Computed values

r²SCAN ΔSCF predicts that the nearest metal to an H on metal at an O vacancy holding one H (charge +1) in low-density a-InGaZnO$_4$ (ρ = 5.24 g/cm³) (remark: not checked against measurements; a learned potential made the glass; without the cell's charged background, about 0.2 eV higher per unit of positive charge; some sites aren't minima in HSE06; some sites include a lasting rearrangement of the glass) has an average Ga 2p binding energy shift for 13 sites occupied by Ga, with respect to the Ga average in the defect-free film of 0.19 eV, a minimum Ga 2p core-level binding-energy shift over 13 Ga sites (relative to the Ga mean in the defect-free film) of -0.32 eV, an E$_b$(Ga 2p, highest of 13 Ga sites) − E$_b$(Ga 2p, defect-free film mean) of 0.59 eV, an average Zn 2p binding energy shift for 7 sites occupied by Zn, with respect to the Zn average in the defect-free film of 0.32 eV, a minimum Zn 2p core-level binding-energy shift over 7 Zn sites (relative to the Zn mean in the defect-free film) of 0.00 eV and an E$_b$(Zn 2p, highest of 7 Zn sites) − E$_b$(Zn 2p, defect-free film mean) of 0.87 eV.
LAK ΔSCF on r²SCAN geometries gives a Ga atom (with a share of the trapped electrons; neighbours O at 1.86, 1.90 and 1.98 Å; nearest metal Ga at 2.40 Å; 2.73 Å from the defect) at interstitial H (charge -1; as a hydroxyl; nearest metals Ga at 2.5 Å, Ga at 2.5 Å, Ga at 2.6 Å, Ga at 2.7 Å and Ga at 2.7 Å) in am-Ga$_2$O$_3$ (remark: not checked against measurements; a learned potential made the glass; metals trap two of the electrons, and in HSE06 such forms are almost never as stable as charge +1; includes a lasting rearrangement of the glass; without the cell's charged background, about 0.2 eV higher per unit of positive charge) a Ga 2p core-level binding energy shift relative to the Ga average in the defect-free film of -0.43 eV.